[LAK] CdFrCl3 (Pm-3m, #221): formation energy = -1.88 eV/atom
[MACE-MPA-0+D3(BJ) (machine-learned potential)] AlCuCOCl4 (P-1, #2) (remark: doubtful): formation energy = -1.19 eV/atom
[LAK] NiRhTa (P63/mmc, #194): formation energy = -0.36 eV/atom
[r2SCAN meta-GGA] TlNaO2 (R3m, #160): formation energy = -1.19 eV/atom
[HSE06 hybrid DFT] In2ICl (C2/m, #12) (remark: doubtful: it includes the strain energy of another functional's geometry): formation energy = -0.66 eV/atom
[PET-OMAD-S (machine-learned potential)] MgInZr2 (P4/mmm, #123): formation energy = -0.15 eV/atom
[DFT (PBEsol)] BiLi2NaI6 (R3, #146): formation energy = -1.09 eV/atom
[HSE06 hybrid DFT] GaAl (Cm, #8): formation energy = 0.12 eV/atom
[r2SCAN meta-GGA] Sc2TeSe3 (P1, #1): formation energy = -1.48 eV/atom
[r2SCAN+SOC] BiLi3S4 (I-42m, #121): formation energy = -0.84 eV/atom
[DFT (PBEsol)] Ti6Si2C (P4/mmm, #123): formation energy = -0.59 eV/atom
[MS1] TaPdSi (Pnma) (remark: doubtful: it includes the strain energy of another functional's geometry): formation energy = -0.58 eV/atom